Calculated properties

According to r2SCAN meta-GGA, Sr2Cu5Au12 (R-3m, no. 166) has an unscreened plasma frequency of 5.20 eV, a √⟨v_F²⟩ of 8.38 ×10⁵ m/s, a figure of merit ρ_0λ of 16.1 ×10⁻¹⁶ Ω m², a lowest Drude plasma frequency of 4.43 eV, a highest plasma frequency ω_p in any direction of 6.48 eV and an electrical resistivity times electron mean free path (ρ·λ) for transport along the best axis of 11.2 ×10⁻¹⁶ Ω m². At the r2SCAN meta-GGA level, CuAgZn6 (P-6m2, no. 187) shows an average QTAIM charge of Cu of -0.18 e, an average QTAIM charge of Ag of -0.41 e and an average QTAIM charge of Zn of 0.10 e. According to r2SCAN meta-GGA, La2Ni4AlSi3 (P-4m2, no. 115) has a modulus of rigidity of 53.6 GPa, a modulus of elasticity of 141 GPa, a ν of 0.31, a density of 6.33 g/cm^3, a bulk modulus B of 125 GPa and an A_U of 0.75. At the r2SCAN meta-GGA level, Ca4CuAg3 (Pmm2, no. 25) shows an average atomic basin volume of calcium from Bader analysis of 16.3 Å^3, an average atomic basin volume of copper from Bader analysis of 32.4 Å^3 and an average atomic basin volume of silver from Bader analysis of 36.9 Å^3.